Simulation summary

1. homogeneous gas reaction WCl$_{5}$ + SiH$_{3}$ → WCl$_{4}$ + SiH$_{3}$Cl (abstraction route): PBE0-D3(BJ)//ωB97X-D3(BJ) (remark: the same calculation in ωB97M-V missed its lab check on transition metals' reaction enthalpies; strong spin-orbit coupling is left out) reaction enthalpy at 298 K -189.4 kJ/mol
2. ligand-exchange pathway from SiCl$_{4}$ + SiH$_{4}$ to SiHCl$_{3}$ + SiH$_{3}$Cl in the gas phase: PW6B95-D3(BJ)//ωB97X-D3(BJ) (remark: not checked against measurements) reaction enthalpy at 298 K 0.3 kJ/mol
3. gas-phase reaction Sb(vinyl)3 → SbH(vinyl)2 + C2H2: ωB97M-V//PBE0-D3(BJ) (remark: not checked against measurements) reaction enthalpy at 298 K 158.3 kJ/mol, Gibbs energy of reaction at 298 K and 1 bar 115 kJ/mol, Gibbs energy of reaction at 500 K and 1 bar 84 kJ/mol, Gibbs energy of reaction at 700 K and 1 bar 53 kJ/mol
4. gas-phase conversion of NiCl$_{2}$ to Ni(NH$_{2}$NH)Cl via protonolysis by N$_{2}$H$_{4}$ with release of HCl: r2SCAN-D4//ωB97X-D3(BJ) (remark: the same calculation in ωB97M-V missed its lab check on transition metals' reaction enthalpies; a ground state's spin is unsure) reaction enthalpy at 298 K 39.3 kJ/mol